First-principles data

r²SCAN run on VAgGa (space group P4/nmm), Ta substituting for V, 1 in 8 finished: density of states within about 0.4 eV of the Fermi level = 0.455 states/eV per atom
optB86b-vdW run on W2Mo3AlN6 (space group P3m1) finished: density of states within about 0.4 eV of the Fermi level = 0.584 states/eV per atom
GGA-PBEsol run on face-centered cubic Pd, Ta at a substitutional site, doped with 6.25% tantalum finished: density of states within about 0.4 eV of the Fermi level = 1.229 states/eV per atom
AM05 run on In8N3As5 (space group I-4m2), neutral N vacancy (site 1 of 2), 32-atom cell finished: density of states within about 0.4 eV of the Fermi level = 0.267 states/eV per atom